Calculated properties

BrMoTe<sub>4</sub> in P-1, P substitutional on Te (site 1 of 4), 1 in every 16 substituted by r²SCAN+D3(BJ) → substitution energy 1.01 eV
Cd<sub>4</sub>SSe<sub>2</sub>Te in P-42m by SevenNet-l3i5 (machine-learned potential) → transverse speed of sound in a polycrystal 1.610 km/s, elastic Debye temperature 172.9 K
(100) HfNiSi<sub>2</sub> surface in Pmn2<sub>1</sub>, 3.9-Å-thick slab by DFT (PBE) → work function 4.42 eV
Al<sub>2</sub>NbO<sub>8</sub>Ta in Cm by DFT (PBE) → volume 12.1 Å³ per atom